Calculated properties

Within HSE06, neutral In on the Y site (next to 6 In, 3 Pd and 5 Rh) in trigonal Y2Rh3PdIn2 (P3m1) (32-atom cell, from the pure elements) (remark: doubtful: it includes the strain energy of another functional's geometry) is found to have an E_form of 1.47 eV. Within MVS, a substitutional Ta impurity at the Zr site in monoclinic ZrTi4Mn (C2/m) (25% Ta) is found to have a N(E) within ~0.4 eV of E_F of 0.841 states/eV per atom. 4H-Ag (P63/mmc) was studied in WC+SOC, where its N(E) within ~0.2 eV of E_F equals 0.280 states/eV per atom and its Fermi velocity averaged over the Fermi surface equals 13.39 10⁵ m/s. A (11-20) slab of trigonal WTiSiC3 (P3m1) (7.9 Å film) was studied in HSE06, where its N(E) within ~0.2 eV of E_F equals 0.250 states/eV per atom.